DFT results

## cubic diamond (C), manganese substitutional, charge +1, spin 1, about C3v symmetry, nucleus: C with 4 C at 1.53 to 1.55 Å, 3.91 Å from the atom with the most spin, mean of 12 alike
PBEsol on HSE06 geometries results
isotropic ¹³C hyperfine coupling a: -0.02 MHz
axial ¹³C hyperfine coupling b (A∥ = a + 2b): -0.18 MHz
net spin on the atom (in its Voronoi cell): -0.001 electrons

## 3C-SiC (F-43m), interstitial Si, 3C polytype, charge +2, spin 1, about C3v symmetry, nucleus: C with 5 Si at 1.83 to 2.01 Å, 1.83 Å from the atom with the most spin, mean of 3 alike
HSE06 results
remark: the ground state is unsure; the cell is far too small for this state
isotropic ¹³C hyperfine coupling a: 26.6 MHz
axial ¹³C hyperfine coupling b (A∥ = a + 2b): 0.12 MHz
net spin on the atom (in its Voronoi cell): 0.017 electrons
net s spin on the atom (in its PAW sphere): 0.007 electrons
net p spin on the atom (in its PAW sphere): -0.003 electrons